First-principles data

Ni (space group Fm-3m), free-standing 0.8 nm thick (111) film, 4 atomic layers by PBEsol → largest atomic magnetic moment 0.67 μB, lowest atomic magnetic moment (negative if opposed to the largest) 0.66 μB, net sum of the atomic magnetic moments (per 4-atom cell) 2.66 μB
tetragonal TiAl (titanium monoaluminide) (space group P4/mmm), free-standing (111) nanofilm (thickness 1.16 nm), slab of 5 atomic layers, Miller indices based on the 4-atom cell by RPBE on rescaled r2SCAN geometries → largest atomic magnetic moment 0.95 μB, lowest atomic magnetic moment (negative if opposed to the largest) -0.15 μB, net sum of the atomic magnetic moments (per 10-atom cell) 2.05 μB
cubic ScAl (space group Pm-3m), isolated [110] nanowire with a diameter of 0.45 nm, made, 4 atoms/cell, cell formula Al$_{2}$Sc$_{2}$ by r2SCAN (remark: magnetic here, unlike the bulk, perhaps spuriously; functionals differ widely on its moments) → largest atomic magnetic moment 0.27 μB, lowest atomic magnetic moment (negative if opposed to the largest) -0.27 μB, net sum of the atomic magnetic moments (per 4-atom cell) 0.00 μB
cubic Nb$_{3}$Al (triniobium aluminide) (space group Pm-3n), isolated [100] nanowire with a diameter of 0.83 nm, made, 16 atoms/cell, cell formula Al$_{4}$Nb$_{12}$ by RPBE on rescaled r2SCAN geometries → largest atomic magnetic moment 0.33 μB, lowest atomic magnetic moment (negative if opposed to the largest) -0.24 μB, net sum of the atomic magnetic moments (per 16-atom cell) 0.08 μB